Simulation summary

Sn₂CGe (P6₃mc); MACE-MPA-0 (machine-learned potential); cell volume per atom 22.2 Å³/atom
TiTaVSi₆ (P2), (100) in-plane biaxial strain of +2%; DFT-r2SCAN; cell volume per atom 14.1 Å³/atom
Zr₃CN₂ (P3̄m1); SCAN; cell volume per atom 12.4 Å³/atom
CoNiGe4 (R-3m); SevenNet-l3i5 (machine-learned potential); cell volume per atom 15.0 Å³/atom